trigonal Hg₃SeTe₂ (#156); PET-MAD-S 1.6 (machine-learned potential); volume: 34 Å³/atom